Simulation summary

At the r²SCAN ΔSCF on r²SCAN+rVV10 geometries level, a surface Hf atom (bonded to 7 O, and to O of the adsorbate; 3.7 Å below the adsorbate-free surface's top heavy atom) beside reacted HCOOH (split into CHO2 (on Hf) and H (on O)) on a-HfO2 functionalized with OH at 6.7 groups/nm² (adsorption density 0.84 nm⁻²) (remark: its lab check passed, but had no case like this; one small patch, and a learned potential made the glass; its calibration, in a metal, may not carry over; other products may be lower; less sure for a transition metal in a compound) shows a Hf 4f7/2 core-level binding energy (CLBE, from the surface's pre-adsorption vacuum level, aligned to one measured peak) of 20.96 eV.